Simulation summary

r2SCAN predicts that CdCN2 in R-3m has a bulk elastic modulus of 99 GPa.
r²SCAN+rVV10 predicts that Bi3Te2Se2 in C2/m has a bulk elastic modulus of 34 GPa.
r2SCAN predicts that Hf4Co4Si7 in I4/mmm has a bulk elastic modulus of 198 GPa.
r²SCAN+U gives CrTiTaO6 in P42nm a bulk elastic modulus of 235 GPa.